Calculations on CaPd2P2 (No. 139) with RPBE + Boltzmann transport (remark: the same calculation in r2SCAN missed its lab check) yield a phonon-limited electrical resistivity along a at 373 K of 42.9 uOhm cm, a phonon-limited electrical resistivity along c at 373 K of 16.3 uOhm cm and an average electrical resistivity over crystal directions at 373 K, phonon scattering only of 27.8 uOhm cm.
Calculations on the electron-attachment-induced cleavage of vapor-phase WOCl into neutral WCl and the atomic oxygen anion with CCSD(T)//ωB97X-D3(BJ) (remark: not checked against measurements; some of this molecule's thresholds have a large triples correction) yield a thermodynamic threshold energy at 0 K of 6.23 eV.
With r²SCAN+rVV10, we obtain for Mg in place of Zn paired with Mg in place of Zn at the 180° domain wall on (21-30) in wurtzite ZnO (an IDB* with a kink every 2½ cells, whose step moves those kinks, charge 0, defect at (0.333, 0.667, 0) and (-0.333, 0.333, -0.5) of the non-polar parent's cell, one defect per 89 Å² of wall) (remark: not checked against measurements) an overall activation energy for the domain wall to cross the defect, easier direction of 0.518 eV, a ΔE_barrier for the DW to pass the defect, overall, harder direction of 0.519 eV and a barrier to domain-wall motion in the defect-free reference, same wall area of 0.491 eV.
Calculations on a recoiling Si atom in Si (Fd-3m) (bonded to 4 Si, 144-atom cell at 0 K, kicked about 3° off [-2-1-1], 59° from pointing at a bonded neighbour, on a line that passes 0.8 Å from the Si atom 4.4 Å ahead) with r²SCAN molecular dynamics (remark: not checked against measurements; may be too low, as the damage wasn't relaxed; from the kinematics of one head-on collision with a free atom) yield a minimum incident H ion energy to transfer the threshold displacement energy (any surviving defect) of 85.2 eV, a minimum incident He ion energy to transfer the threshold displacement energy (any surviving defect) of 26.1 eV, a minimum incident B ion energy to transfer the threshold displacement energy (any surviving defect) of 14.2 eV, a minimum incident F ion energy to transfer the threshold displacement energy (any surviving defect) of 11.8 eV, a minimum incident Ar ion energy to transfer the threshold displacement energy (any surviving defect) of 11.8 eV and a minimum incident As ion energy to transfer the threshold displacement energy (any surviving defect) of 14.4 eV.
Calculations on face-centered cubic Pb with RPBE yield a cell length a of 5.106 Å. Experimentally, it has a = 4.949 Å (fcc).
Calculations on the aqueous cleavage of the Si-O bond of Si(OH)-O at a corner of the cage Si4O6, whose other corners bear H (a cluster model of SiO2) by water (3 additional explicit water molecules, pure water, associative mechanism) with r²SCAN-D4/SMD//B3LYP-D4 (remark: this method missed its lab check) yield a relative Gibbs energy of the pre-reactive complex (25 °C, separated reactants as zero) of 8.8 kJ mol⁻¹, a Gibbs free energy of the first transition state (Si-O bond formation) relative to the separated reactants at 25 °C of 36.3 kJ mol⁻¹, a relative Gibbs energy of intermediate 1 (adduct, 25 °C, separated reactants = 0) of 22.9 kJ mol⁻¹, a relative Gibbs energy of the adduct INT2 (25 °C, separated reactants as zero) of 34.3 kJ mol⁻¹, a free energy of the third transition state (Si-O bond breaking with hydrogen transfer) with respect to the isolated reactants at 25 °C of 50.2 kJ mol⁻¹ and a Gibbs energy ΔG of the post-reactive complex relative to the reactants at infinite separation (25 °C) of -67.5 kJ mol⁻¹.
Calculations on the reaction Ta-O + HF → Ta-F + H-O of one molecule with one Ta-O bond in amorphous-phase Ta2O5 (local geometry of one bond selected for a low transition state: length 2.01 Å, Ta–O–Ta angles involving it 100° and 141°, 5 O nearest neighbours at the attacked Ta, 3 Ta at the leaving O) with r²SCAN on r²SCAN+rVV10 geometries (remark: barely checked against measurements; a learned potential made the glass; probably about 0.2 eV too low, to judge by coupled cluster on molecules; the search is unsure in glasses with a metal; the attacked bond doesn't fully break) yield an E(TS) − E(free molecule) − E(empty glass) of -0.05 eV and a reaction barrier measured from the molecule's most stable state beside the bond of 0.44 eV.
With transition-state theory on r²SCAN+rVV10, we obtain for the reaction O-H* + IMe → O* and (IMe·H)* (IMe = 1,3-dimethylimidazol-2-ylidene) on amorphous SiO2 with 4.1 OH per nm² (1.45 nm² cell, gas at 10 Pa) (remark: this method missed its lab check on sticking probabilities; no saddle was found; one patch of a glass that a learned potential made; the reference surface relaxed to a lower form; the slab has a lower form) a log₁₀ of the forward reaction rate per surface site (s⁻¹) at 250 °C, back reaction ignored of 4.4.
Calculations on interstitial O near the a-Al2O3/a-InGa3Zn2O8 interface (0.9 Å into the amorphous InGa3Zn2O8 from interface 2, bonded to 1 Al + 1 Ga + 1 O at charge +2, bonded to 1 Ga + 1 In + 1 Zn at charge -2, Fermi level at the VBM of amorphous InGa3Zn2O8, against O2 molecules) with HISS (remark: one site in one model; includes a wider rearrangement of the stack; the defect moves or rebonds away from this site; not converged with the cell's size; its depth differs with its charge; not checked against measurements) yield a ΔE_f, charge state -1 of 3.99 eV and a ΔE_f, charge state -2 of 5.39 eV.
With HSE06 on r²SCAN geometries, we obtain for a Ga atom (bonded to 4 O; 3.85 Å from the defect) at an O vacancy holding two H (charge +2; as one H on metal and a hydroxyl; the missing O was bonded to 1 In, 1 Ga and 1 Zn; nearest metals Zn at 1.9 Å, Ga at 2.0 Å, In at 2.5 Å, Ga at 2.7 Å and Ga at 3.1 Å) in amorphous InGaZnO4 (remark: such values missed their lab check; a learned potential made the glass) a ⁷¹Ga C_Q of 29.2 MHz.
Calculations on an O vacancy with added 2 H near the interface of SiO2 on the polar faces of 4H-SiC (depth 0.9 Å from interface 1 into amorphous SiO2, 4H-SiC Si face (0001)) with HSE06 (remark: one site in one model; shallow levels aren't counted; the passivant doesn't stay bonded at the defect) yield an equilibrium defect charge at E_F − E_V = 0, referenced to the 4H-SiC valence band of 2 e and a q at E_F = E_CBM (4H-SiC) of 0.00 e.
With ωB97M-V//ωB97X-D3(BJ), we obtain for the post-reaction complex of the gas-phase protolysis Ir(CH2CHCH2)(CO)3 + HCOOH → Ir(HCOO)(CO)3 + CH3CHCH2 (multiplicity = 1) (remark: not checked against measurements) a H(298 K) − ΣH(free reactants, 298 K) of -63.3 kJ mol⁻¹.
With r2SCAN, we obtain for an extra Li atom in amorphous MgSiO3 (charge +1, mean over cells' lowest sites) (remark: this method missed its lab check; a learned potential made the glass) a nearest-neighbor distance of Li of 1.88 Å.
Calculations on a free-standing (110) film of 10 cation layers cut from polar orthorhombic (Pca21) HfO2 (polar axis c, bare) with r²SCAN+rVV10 (remark: the same calculation in HSE06 missed its lab check; the k-mesh can miss a band edge) yield an ionisation potential from the bulk valence band maximum averaged over the two faces of 6.25 eV.
With r²SCAN-D4//ωB97X-D3(BJ), we obtain for the gas-phase dissociative electron attachment e⁻ + SiHFClI → SiHFCl⁻ + I (remark: not checked against measurements) a thermodynamic threshold energy at 0 K of 1.30 eV.
Calculations on V_O defect in the interface region of a-SiO2 on a-InGaZnO4, interface model 2 (0.5 Å into the amorphous SiO2 from interface 2, total charge +2, reaction: H in the O vacancy + H on a nearby anion → the vacancy + H2) with HSE06 (remark: one path at one site in one model; the reactants have a lower arrangement; not checked against measurements) yield an E_a,fwd of 0.28 eV and an energy difference between final and initial states, E_f − E_i of -0.30 eV.
Calculations on Si–Ge oxidation by HO2⁻(aq) in SiGe modeled as the SiH2(GeH3)-GeH3 cluster (multistep oxidation in 1 M etchant with 3 extra explicit solvent waters) with ωB97M-V/SMD//B3LYP-D4 (remark: this method missed its lab check; ωB97M-V's barriers for Ge and SiGe are far above those from measured etch rates) yield a gas-phase electronic contribution to the activation free energy at 25 °C of -82.5 kJ mol⁻¹, an implicit-solvent correction to the activation free energy at 25 °C of 83.2 kJ mol⁻¹, a ΔZPE term of the free-energy barrier ΔG‡ at 25 °C of 4.3 kJ mol⁻¹, a finite-temperature enthalpy correction to the Gibbs free energy barrier (without ZPVE) at 25 °C of 1.1 kJ mol⁻¹ and a −TΔ‡S (25 °C) of 51.0 kJ mol⁻¹.
With B2GP-PLYP-D3(BJ)//ωB97X-D3(BJ), we obtain for the gas-phase dissociative electron attachment e⁻ + InMe(NH2) → In(NH2) + CH3⁻ (remark: not checked against measurements) a thermodynamic threshold energy at 0 K of 0.74 eV.
With optB88-vdW//rev-vdW-DF2, we obtain for CH3NH2* on the Mo/N-terminated β-Mo2N(001) surface (remark: the same calculation in rev-vdW-DF2 missed its lab check on binding energies) a ΔG of adsorption at 200 °C and a pressure of 10 Pa, harmonic adsorbate model of -0.24 eV, a ΔG of adsorption at 300 °C and a pressure of 10 Pa, harmonic adsorbate model of 0.01 eV and a ΔG of adsorption at 400 °C and a pressure of 10 Pa, harmonic adsorbate model of 0.26 eV.
With ωB97M-V//r²SCAN+rVV10, we obtain for the reaction Mo(CO)6 → Mo(CO)5* + CO at a full inhibitor layer of pyridine (bound by pyridine → pyridine*; 0.9 per nm²) on amorphous Al2O3 with 7.2 OH per nm² (1.11 nm² cell) (remark: not checked against measurements; one patch of a glass that a learned potential made; the slab has a lower form) an E_TS relative to the separated reactants of 0.19 eV, an E_TS − E_IS, with the adsorbed state as initial state (IS) of 1.14 eV, a ΔE_r for forming the adsorbed products from the non-interacting reactants of -0.47 eV and a reaction energy from the separated reactants to the separated products of -0.15 eV.
Calculations on titanium at a Σ7 (321)[-111] symmetrical tilt grain boundary in body-centered cubic molybdenum (1.08 at/nm² of solute) with r2SCAN (remark: this method missed its lab check; the solute's site lies off the boundary plane) yield a ΔE_seg of the lowest-energy segregation site vs. the most stable bulk Mo site (negative = favourable) of 0.01 eV.
With r2SCAN, we obtain for Zn_i migration in monoclinic ZrO2 (path: the lowest for long-range travel within one plane, charge +2) (remark: a rival form or path lies close; not checked against measurements) a migration volume (positive if pressure raises the barrier) of 6.3 Å³, a dE_m/dε for in-plane biaxial strain, (001) plane (ε > 0 in tension) of -114 meV/% and a strain derivative of the migration barrier for uniaxial stress along [100] (tensile strain positive) of 12 meV/%.
With RPBE//rev-vdW-DF2, we obtain for the reaction MoF6* + SiH3* → MoF5* + SiH3F* on Si-terminated Mo3Si(110) (remark: this method puts whole depositions too far uphill) a ΔE_r (each adsorbed species calculated separately) of -1.05 eV.
Calculations on a copper-for-carbon substitution (CuC) in 3C-SiC (q = +3, Cu displaced from the lattice site on relaxation, similar to a vacancy–interstitial complex, without phonon–carrier scattering) with PBEsol (partly with r²SCAN force constants) + T-matrix and Boltzmann transport (remark: the same calculation in r2SCAN missed its lab check on dopants that give free carriers; the defect's scattering is probably a little low; may not be converged in the phonon mesh; from a small supercell, whose images affect the defect strongly) yield a defect concentration for a 10% reduction in lattice thermal conductivity at 300 K of 1.5e+18 cm⁻³ and a defect concentration for a 50% reduction in lattice thermal conductivity at 300 K of 3.1e+19 cm⁻³.
With HSE06, we obtain for nickel in an interstitial position (Ni_i) in alpha-CaF2 (remark: the guest may have taken a host atom's site) a shortest Ni–F bond length, q = -1 of 1.94 Å.
With r²SCAN+rVV10, we obtain for the 180° domain wall on (010) in polar orthorhombic (Pca21) Zr0.806Ti0.194O2 (same tetragonal pattern on both sides, polar layers in registry, one random alloy configuration, 216-site supercell) (remark: not checked against measurements; the walls aren't all flat) a domain wall energy density of 76 mJ/m².
With ωB97X-D3(BJ), we obtain for gaseous TaCl4(NH2)⁺ (doublet, cation of: amidotetrachlorotantalum) a Hirshfeld spin on NH2 of 0.91.
With r²SCAN+rVV10//rev-vdW-DF2, we obtain for CH3NC(CH2)N adsorbed on the Si-terminated NiSi2(111) surface (remark: the same calculation in rev-vdW-DF2 missed its lab check) a formation energy E_f with respect to gaseous CH4, NH3 and H2 of 3.67 eV.
Calculations on tetragonal (P42/nmc) ZrO2:Mg with Mg at a cation-site fraction of 3.12% and compensating V_O at an O-site fraction of 1.56% (film constrained in plane to the (001) net of the polar phase, biaxially strained by -3%, own lowest-energy orientation, alloy modeled by one Zr31MgO63 SQS) with PBEsol (remark: not checked against measurements) yield a calculated E_g (counting any defect levels) of 3.9 eV.
With r²SCAN-D4/SMD//B3LYP-D4 with 12 explicit outer waters, we obtain for [Pd(H2O)4]²⁺ + SO4²⁻ = [Pd(SO4)(H2O)3] + H2O (aqueous) (ligand, in any protonation state: sulfate) (remark: the same calculation in ωB97M-V/SMD missed its lab check; the method's mean absolute error on like measurements is 1.9 log units; a structure keeps a stray imaginary mode) a common logarithm of the equilibrium binding constant at 25 °C of 8.9.
Calculations on the Ti–Cu pair (neutral atoms, isolated) (lowest state found, head-on (180° c.m. scattering), c.m. energies) with scalar-relativistic PBE0 (remark: not checked against measurements) yield a turning-point distance for a collision energy of 1000 eV of 0.516 Å and a turning-point distance for a collision energy of 3000 eV of 0.3539 Å.
Calculations on the aqueous conversion of [Cu(SO4)(OH)(H2O)3]⁻ (square pyramidal, doublet, ligand bound by 1 sulfuryl O) to [Cu(SO4)(OH)(H2O)2]⁻ (square planar, doublet, ligand bound by 1 sulfuryl O) (balanced by liquid water; ligand, in any protonation state: sulfate) with LC-ωPBE-D3(BJ)/SMD//B3LYP-D4 with no outer waters (remark: not checked against measurements) yield a change in standard Gibbs free energy at 25 °C of 1.7 kJ mol⁻¹.